Computed values

At the DFT-PBEsol level, diffusion of the Co self-interstitial along the coincidence interface of Si-terminated CoSi2(111) with Ru(0001) (7:13 lattice match, 5.2° rotation, strains of 2% and 2% in Ru) (remark: the same calculation in r2SCAN missed its lab check; an idealized interface) shows a diffusion barrier along [-101] of 2.71 eV, a diffusion barrier along [1-21] of 2.71 eV, a migration barrier along the easiest direction, referenced to bulk of 0.13 eV and a migration barrier in the easiest direction minus the bulk's, plus the segregation energy of -0.27 eV.

According to DFT-HSE06, Si diffusing interstitially in zinc-blende gallium arsenide (path: the lowest for long-range travel, charge +2) has a migration energy ΔEm of 1.07 eV.

According to DFT-r2SCAN, a single Pd vacancy at the Pd-terminated Pd2Si(11-20) surface (Fe2P type) (ideal bulk truncation, energetically most favorable termination) (remark: this method missed its lab check on pure metals' adatoms; this ideal face wouldn't be stable in equilibrium; the crystal distorts easily, so it may depend on the cell) has a diffusion barrier Em along [001] of 1.14 eV.

At the optB86b-vdW on r2SCAN geometries level, vacancy-mediated Ru diffusion in Rh (rhodium) [Fm-3m, no. 225] (Rh-site substitutional–vacancy pair, vacancy also on the Rh site) (remark: not checked against measurements) shows a 3D migration barrier of 2.20 eV, a highest saddle-point energy for solute jumps, relative to the most stable solute–vacancy pair of 2.20 eV and a vacancy–solute binding energy, positive for attraction of 0.00 eV.